Task: estimate the HSE06 on r2SCAN geometries result for an H atom (of a hydroxyl; nearest O at 0.973 and 1.85 Å; its O has Ga at 1.89 Å (which has 5 O), In at 2.27 Å (5 O)) at interstitial H (charge -1; as a hydroxyl; nearest metals Ga at 2.4 Å, Ga at 2.5 Å, In at 2.6 Å, In at 2.7 Å and Zn at 3.2 Å) in amorphous multicomponent oxide with In, Ga and Zn cations in a mole ratio of 3:1:2 (remark: such values missed their lab check, which had only other elements; a learned potential made the glass; it may ionize in a larger cell; metals trap two of the electrons, and in HSE06 such forms are almost never as stable as charge +1).
Answer: quadrupole coupling C_Q of ²H 0.262 MHz and field-gradient asymmetry η 0.09